First-principles data

PET-OMat-S (machine-learned potential) gives L12 Pt3Ge (#221) a minimum optical phonon frequency ω_min at the Γ point (imaginary modes negative) of 37.61 cm-1.
HSE06 predicts that BaSr2S3 (Immm) has a computed bandgap of 2.67 eV.
MACE-MPA-0 (machine-learned potential) gives MgHg3S2Te2 (#160) (+2% (0001) biaxial strain) (remark: without LO-TO splitting) a highest-frequency Γ mode without LO–TO splitting of 257 cm-1.
When unstrained Fe3Al (D03, Fm-3m) is measured, the ordered moment is 2.14 μB (for Fe, the other Fe site, not Fe1). HSE06 predicts that D03-ordered triiron aluminide (+3.6% (111) biaxial strain) has a DOS within ~0.2 eV of EF of 0.362 states/eV per atom, a spin polarization P close to the Fermi level of -32.32 %, a largest local magnetic moment (spin contribution) of 3.019 μ_B, a total energy per atom referenced to zero strain of 5.974 meV/atom and a half-trace of the in-plane stress tensor (compression negative) of 6.622 GPa.
LDA predicts that VHf2S2Se4 (#5) (cell parameters taken from SnHf2S2Se4) has a DOS within ~0.2 eV of EF of 0.559 states/eV per atom, a spin polarization P close to the Fermi level of 88.95 % and a largest local magnetic moment (spin contribution) of 1.175 μ_B.
r²SCAN predicts that NbMo2Si6 (#21) (-1% (001) biaxial strain) has a minimum optical phonon frequency ω_min at the Γ point (imaginary modes negative) of 183.1 cm-1.
PET-MAD-S 1.6 (machine-learned potential) predicts that WMoRu6 (#187) has a minimum optical phonon frequency ω_min at the Γ point (imaginary modes negative) of 100.7 cm-1.
MACE-MPA-0 (machine-learned potential) gives PtCuAl4 (R-3m) a ΔEf of -0.54 eV atom⁻¹.